Calculated properties

compound; symmetry; method; result
Ba2N2O11Ti6; Cm; r2SCAN meta-GGA; "average Bader charge of Ba 1.62 e; average Bader charge of Ti 2.25 e; average Bader charge of O -1.26 e; average Bader charge of N -1.47 e"
Hf3Nb2Ge3; P63/mcm; r2SCAN meta-GGA; "average Bader charge of Hf 1.24 e; average Bader charge of Nb 0.63 e; average Bader charge of Ge -1.67 e"
La3RhSn2; Pnma; r2SCAN meta-GGA; "average Bader charge of La 1.36 e; average Bader charge of Rh -1.29 e; average Bader charge of Sn -1.39 e"
Ag2CuF6Ni; P21/c; r2SCAN+U; "average Bader charge of Ag 0.80 e; average Bader charge of Cu 1.44 e; average Bader charge of Ni 1.50 e; average Bader charge of F -0.76 e"
Co3CrSc2; P63/mmc; r2SCAN meta-GGA; "average Bader charge of Sc 1.44 e; average Bader charge of Cr -0.05 e; average Bader charge of Co -0.94 e"
GeNb2Pd8; Immm; r2SCAN meta-GGA; "average Bader charge of Nb 1.50 e; average Bader charge of Pd -0.44 e; average Bader charge of Ge 0.53 e"
F6Hg3O2Ti; R-3m; r2SCAN+rVV10; "average Bader charge of Hg 1.19 e; average Bader charge of Ti 2.52 e; average Bader charge of O -0.93 e; average Bader charge of F -0.71 e"
Ba8Pd2Cu; C2/m; r2SCAN+rVV10; "average Bader charge of Ba 0.58 e; average Bader charge of Pd -1.58 e; average Bader charge of Cu -1.51 e"
AgGa4Mg; F-43m; r2SCAN meta-GGA; "average Bader charge of Mg 1.54 e; average Bader charge of Ag -0.17 e; average Bader charge of Ga -0.34 e"
CaIn2Mg2Zn2; R-3m; r2SCAN meta-GGA; "average Bader charge of Ca 1.38 e; average Bader charge of Mg 1.40 e; average Bader charge of Zn -0.53 e; average Bader charge of In -1.56 e"
Ca2CuO3ScSe; P4/nmm; r2SCAN meta-GGA; "average Bader charge of Ca 1.57 e; average Bader charge of Cu 0.34 e; average Bader charge of Sc 2.00 e; average Bader charge of O -1.46 e; average Bader charge of Se -1.10 e"
CaGa2RhZn; I-4m2; r2SCAN meta-GGA; "average Bader charge of Ca 1.41 e; average Bader charge of Rh -0.90 e; average Bader charge of Zn -0.02 e; average Bader charge of Ga -0.25 e"